Computed values

* the aqueous half-reaction [VOF2(OH)(H2O)]⁻ + H2O + H⁺ + e⁻ ⇌ [VF2(OH)2(H2O)2]⁻: LC-ωPBE-D3(BJ)/SMD//B3LYP-D4 with no outer waters (remark: the same calculation in ωB97M-V/SMD missed its lab check; the method's mean absolute error on like measurements is 0.44 V) standard reduction potential vs SHE 0.07 V
* aqueous [TiF$_{3}$(OH)$_{2}$]⁻/[TiF$_{3}$(OH)$_{2}$]²⁻ couple: PBE0-D3(BJ)/SMD//B3LYP-D4 with no outer waters and a literature proton hydration energy (remark: the same calculation in ωB97M-V/SMD missed its lab check; the method's mean absolute error on like measurements is 0.38 V) standard reduction potential vs SHE -1.55 V
* the aqueous half-reaction [WO2Cl(OH)2(H2O)]⁻ + H⁺ + e⁻ ⇌ [WOCl(OH)3(H2O)]⁻: ωB97M-V/SMD//B3LYP-D4 with no outer waters (remark: this method missed its lab check; the method's mean absolute error on like measurements is 0.49 V) standard reduction potential vs SHE -0.37 V
* the aqueous half-reaction [PtCl(OH)3(H2O)2] + 2 e⁻ ⇌ [PtCl(OH)3]²⁻ + 2 H2O: PBE0-D3(BJ)/SMD//B3LYP-D4 with no outer waters and a literature proton hydration energy (remark: the same calculation in ωB97M-V/SMD missed its lab check; the method's mean absolute error on like measurements is 0.38 V) standard reduction potential vs SHE 0.47 V
* electrode reaction [Ce(H$_{3}$SiO$_{4}$)(H$_{2}$O)$_{7}$]³⁺ + e⁻ ⇄ [Ce(H$_{3}$SiO$_{4}$)(H$_{2}$O)$_{7}$]²⁺ (aqueous), ligand, in any protonation state: silicate: ωB97M-V/SMD//B3LYP-D4 with 12 explicit outer waters (remark: the method's mean absolute error on like measurements is 0.19 V) standard reduction potential vs SHE 1.89 V
* the aqueous half-reaction [TiF(H2O)5]³⁺ + e⁻ ⇌ [TiF(H2O)5]²⁺: ωB97M-V/SMD//B3LYP-D4 with no outer waters and a literature proton hydration energy (remark: this method missed its lab check; the method's mean absolute error on like measurements is 0.49 V) standard reduction potential vs SHE 2.02 V
* electrode reaction [Ni(NH$_{3}$)$_{2}$(H$_{2}$O)$_{4}$]³⁺ + e⁻ ⇄ [Ni(NH$_{3}$)$_{2}$(H$_{2}$O)$_{4}$]²⁺ (aqueous): ωB97M-V/C-PCM//B3LYP-D4 with no outer waters and a literature proton hydration energy (remark: the same calculation in ωB97M-V/SMD missed its lab check) standard reduction potential vs SHE 3.50 V
* aqueous [WOF$_{3}$(H$_{2}$O)$_{2}$]/[WF$_{3}$(OH)(H$_{2}$O)$_{2}$] couple, [WOF$_{3}$(H$_{2}$O)$_{2}$] + H⁺ + e⁻ ⇌ [WF$_{3}$(OH)(H$_{2}$O)$_{2}$]: PBE0-D3(BJ)/SMD//B3LYP-D4 with no outer waters (remark: the same calculation in ωB97M-V/SMD missed its lab check; the method's mean absolute error on like measurements is 0.38 V) standard reduction potential vs SHE -0.81 V
* the aqueous half-reaction [WOF(OH)2(H2O)2] + e⁻ ⇌ [WF(OH)4(H2O)]⁻: r2SCAN-D4/SMD//B3LYP-D4 with no outer waters and a literature proton hydration energy (remark: the same calculation in ωB97M-V/SMD missed its lab check; the method's mean absolute error on like measurements is 0.26 V) standard reduction potential vs SHE -1.54 V
* aqueous [VF$_{5}$(OH)]⁻ + H⁺ + e⁻ → [VF$_{5}$(H$_{2}$O)]⁻: ωB97M-V/SMD//B3LYP-D4 with no outer waters (remark: this method missed its lab check; the method's mean absolute error on like measurements is 0.49 V) standard reduction potential vs SHE 2.12 V
* the aqueous half-reaction [Sn(C2O4)(OH)3(H2O)]⁻ + 2 H⁺ + 2 e⁻ ⇌ [Sn(C2O4)(OH)]⁻ + 3 H2O, ligand, in any protonation state: oxalate: PBE0-D3(BJ)/SMD//B3LYP-D4 with no outer waters (remark: the same calculation in ωB97M-V/SMD missed its lab check; the method's mean absolute error on like measurements is 0.38 V) standard reduction potential vs SHE 0.37 V
* the aqueous half-reaction [Ru(NH3)3(H2O)4]⁴⁺ + e⁻ ⇌ [Ru(NH3)3(H2O)3]³⁺ + H2O: r2SCAN-D4/SMD//B3LYP-D4 with 12 explicit outer waters (remark: the method's mean absolute error on like measurements is 0.30 V) standard reduction potential vs SHE 1.82 V
* aqueous [SnCl$_{2}$(OH)$_{2}$(H$_{2}$O)$_{2}$]/[SnCl$_{2}$(H$_{2}$O)] couple, [SnCl$_{2}$(OH)$_{2}$(H$_{2}$O)$_{2}$] + 2 H⁺ + 2 e⁻ ⇌ [SnCl$_{2}$(H$_{2}$O)] + 3 H$_{2}$O: DLPNO-CCSD(T)/CBS//B3LYP-D4 plus ωB97M-V/SMD solvation with no outer waters (remark: the same calculation in ωB97M-V/SMD missed its lab check; the method's mean absolute error on like measurements is 0.29 V) standard reduction potential vs SHE 0.44 V